We ran r²SCAN on the (101) surface of titanium(IV) oxide (P4<sub>2</sub>/mnm, No. 136) (rutile-type structure, 17.4 Å slab, cut between atomic planes 0.97 Å apart, with O outermost on both sides, reconstructed in a cell of 5.46 × 9.19 Å) (remark: may depend on the slab's thickness; may be a surface state) and found that its binding energy of the highest occupied state relative to the vacuum level is 8.07 eV. When (10-10) cleavage with Li occupying interstitial sites on the fracture plane in gallium mononitride (P6<sub>3</sub>mc, No. 186) (wurtzite-type, Li sheet concentration 1.51 nm⁻², i.e. 1 per 4 (1×1) cells of the plane, no net charge, original interplanar gap of 1.84 Å at the cut, each half ending in Ga and N, Li at the surface following cleavage and relaxation) is calculated with r²SCAN (remark: may be a surface state), the energy to raise an electron from the highest filled state to the vacuum level at the face with Li is 3.47 eV. We ran r²SCAN on the (001) surface of zirconium(IV) oxide (P4<sub>2</sub>/nmc, No. 137) (tetragonal structure, 15.7 Å slab, cut between atomic planes 0.56 Å apart, with O outermost on both sides, reconstructed in a cell of 3.60 × 7.20 Å) (remark: may be a surface state) and found that its binding energy of the highest occupied state relative to the vacuum level is 7.60 eV.